crystal  symmetry  system  method  remark  result
tetragonal MgCu  P4mm, tetragonal  -  r2SCAN  doubtful  density of states within about 0.2 eV of the Fermi level 0.313 states/eV per atom
anhydrite (calcium sulfate)  Cmcm, orthorhombic  (100) face, 3.5 Å thick film  LAK  -  calculated band gap 5.75 eV